When the (11-20) surface of Mo3Ru2Ni (P-6m2) (6.8 Å film) is calculated with DFT-LDA (remark: doubtful: it includes the strain energy of another functional's geometry), the surface energy is 3.2 J/m2.

When the (100) surface plane of Ni2Co3O8 (C2/m) (8.9 Å slab) is calculated with r²SCAN, the surface energy is 1.0 J/m2.

We ran HSE on the (100) surface of Sc4FeRh3 (I4/mmm) (8.9 Å film) (remark: doubtful: it includes the strain energy of another functional's geometry) and found that its surface energy is 1.6 J/m2.

We ran GGA-PBEsol on the (110) surface plane of AlIn2P3 (Cmc21) (4.0 Å slab) and found that its surface energy is 0.6 J/m2.

When the (11-20) surface plane of WTiP2 (P-3m1) (11.2 Å slab) is calculated with HSEsol (remark: doubtful: it includes the strain energy of another functional's geometry), the surface energy is 2.2 J/m2.

We ran DFT-LDA on the (001) surface plane of Zn5Cu6Ge (P2/m) (19.1 Å slab) (remark: doubtful: it includes the strain energy of another functional's geometry) and found that its surface energy is 1.4 J/m2.

When the (101) surface plane of PtIrZr4 (P4/mcc) (4.2 Å slab) is calculated with optB88-vdW (remark: doubtful: it includes the strain energy of another functional's geometry), the surface energy is 2.0 J/m2.

When the (11-20) surface of In4PAs3 (R-3m) (5.9 Å film) is calculated with GGA-PBEsol, the surface energy is 0.8 J/m2.

We ran r²SCAN on the (001) surface of TaNi4P2 (P42/mnm) (3.5 Å film) and found that its surface energy is 2.0 J/m2.

When the (110) surface plane of AuPt5 (P4/mmm) (9.9 Å slab) is calculated with TM (remark: doubtful: it includes the strain energy of another functional's geometry), the surface energy is 2.3 J/m2.

When the (010) surface plane of HgCdSe2 (Cm) (4.3 Å slab) is calculated with HSE, the surface energy is 0.2 J/m2.

We ran r²SCAN on the (100) surface plane of RhSc3 (Pnma) (9.8 Å slab) and found that its surface energy is 1.5 J/m2.

We ran r2SCAN+rVV10 on the (10-11) surface of Sc4S (R-3m) (8.8 Å film) (remark: doubtful: the cells may differ in a second way, such as a distortion that only some of them made, so their differences needn't come from the stated change) and found that its surface energy is 1.1 J/m2.

When the (11-20) surface of LuCuO2 (R-3m) (6.8 Å film) is calculated with HSE, the surface energy is 1.0 J/m2.

We ran mBEEF on the (100) surface plane of Li2RbF3 (Immm) (3.8 Å slab) (remark: doubtful: it includes the strain energy of another functional's geometry) and found that its surface energy is 0.4 J/m2.

When the (001) surface plane of RuYO3 (Pnma) (10.2 Å slab) is calculated with MACE-MPA-0 (machine-learned potential), the surface energy is 1.4 J/m2.

When the (0001) surface of ZrZn3 (P63/mmc) (4.3 Å film) is calculated with r²SCAN, the surface energy is 1.4 J/m2.

We ran HISS on the (110) surface plane of SnMgSr2 (Fm-3m) (17.0 Å slab) (remark: doubtful: it includes the strain energy of another functional's geometry) and found that its surface energy is 0.6 J/m2.

When the (100) surface plane of GaIn2Sc2N5 (C2/m) (4.6 Å slab) is calculated with r2SCAN+SOC, the surface energy is 2.6 J/m2.

When the (111) surface plane of Rh3Ir (Pm-3m) (8.8 Å slab) is calculated with GGA-PBEsol, the surface energy is 2.5 J/m2.

When the (11-20) surface of CsRbZn2P2 (P-3m1) (6.1 Å film) is calculated with r²SCAN, the surface energy is 0.4 J/m2.

We ran GGA-PBEsol on the (100) surface of MgAuZn2 (I4/mmm) (10.1 Å film) and found that its surface energy is 1.1 J/m2.

We ran r²SCAN on the (100) surface plane of Hf3Si (I-4) (10.8 Å slab) and found that its surface energy is 2.1 J/m2.

When the (010) surface plane of RuSeTe (P21/c) (12.3 Å slab) is calculated with HSE, the surface energy is 1.1 J/m2.